{"compound": "Ag1 I1 K2 O1", "space_group": "P4/mmm", "method": "r2SCAN", "remark": "doubtful", "hole effective mass (harmonic mean over directions) [mₑ]": 1.593}
{"compound": "RbGaGeBrCl5", "space_group": "P1", "method": "LDA", "remark": "doubtful", "hole effective mass (harmonic mean over directions) [mₑ]": 2.672}
{"compound": "ordered Cd0.2Hg0.4Zn0.4S", "space_group": "R3m", "method": "vdW-DF", "hole effective mass (harmonic mean over directions) [mₑ]": 0.213}
{"compound": "Ba2 Ga1 O6 Ta1", "space_group": "Fm-3m", "method": "mBJ", "remark": "doubtful", "hole effective mass (harmonic mean over directions) [mₑ]": 1.443}
{"compound": "Au1 Bi1 O6 Sr2", "space_group": "C2/m", "method": "r²SCAN+D3(BJ)-ATM", "hole effective mass (harmonic mean over directions) [mₑ]": 2.899}
{"compound": "Br4 Hg1 Pb1 Tl2", "space_group": "C2/m", "method": "PBEsol+D3(BJ)", "hole effective mass (harmonic mean over directions) [mₑ]": 0.507}
{"compound": "AgCuZnTiSe4", "space_group": "I-4", "method": "TASK", "hole effective mass (harmonic mean over directions) [mₑ]": 1.053}
{"compound": "Ca1 O4 Ru1", "space_group": "I41/a", "method": "mTASK", "hole effective mass (harmonic mean over directions) [mₑ]": 4.843, "maximum spin magnetic moment on a single atom [μ_B]": 1.174}